First-principles data

Cu3Au-type Pt₃Cd by PET-MAD-S 1.6 (machine-learned potential) => lowest optical phonon at the zone centre (negative if imaginary) 109.6 cm⁻¹
MgNiO2 [I41/amd], -1% biaxial strain in the (001) plane by r²SCAN (remark: not the ground state; without LO-TO splitting) => highest zone-center phonon frequency 504 cm-1
D03 Fe₃Si, uniaxial strain ε = -1.6% along [001] by PET-OMat-S (machine-learned potential) => energy relative to the unstrained cell 1.462 meV/atom, uniaxial stress, positive in tension -2.670 GPa
Mg5Se2Te3 [I-4m2], -0.8% uniaxial strain along [001] by r²SCAN => lattice constant a 4.458 Å, lattice constant c 30.73 Å, density 3.602 g/cm³, mean distance to the nearest neighbour 2.692 Å, shortest distance from Se to its first shell of neighbours 2.603 Å, longest distance from Se to its first shell of neighbours 2.612 Å
RbBrF₂ [R-3m], under biaxial strain of -1.5% in the (0001) plane by SevenNet-l3i5 (machine-learned potential) (remark: doubtful: it relaxed to a cell whose proportions differ from the given one's by over 8%) => energy relative to the unstrained cell 0.610 meV/atom, mean in-plane stress, positive in tension -0.216 GPa
Y₂Ag₃Pt₃P₂ [Fmm2] by HSE06 => density of states within about 0.4 eV of the Fermi level 0.285 states/eV per atom, highest zone-centre vibration of the computed cell 378.4 cm⁻¹, energy of mixing from YPt3P and YAg3P in the P4mm structure 95.53 meV/atom
TiPtZn [P4mm] by HSE06 => calculated band gap 0.00 eV
Cs₂Rb₂NaAg₃S₄ [Fmm2] by AM05 => formation energy -0.66 eV/atom
TaMoW2 [Fm-3m] by rMS-RPBEl => density of states within about 0.2 eV of the Fermi level 0.403 states/eV per atom
LaYLuAlO₆ [R3] by r²SCAN => volume 12.4 Å³/atom
Y2HfGa5 [I4mm] by PET-OMat-S (machine-learned potential) => formation energy -0.52 eV/atom
Al₂B₃N₅ [I-4m2], at p = 5 GPa by r²SCAN => volume 7.4 Å³/atom